DFT results

compound; space group; case; method; result
Ga2AlP2As; I-4m2; at p = 3 GPa; B3PW91; theoretical electronic band gap 2.52 eV
TlK4CuO2S; P4/mmm; -; HSE; volume per atom 27.2 Å³/atom
Y2TeSe; P4mm; -; r²SCAN; volume per atom 26.9 Å³/atom
matlockite-type BaFCl; P4/nmm; +2.4% [001]/[110] shear strain; GGA-PBEsol; static relative permittivity 9.0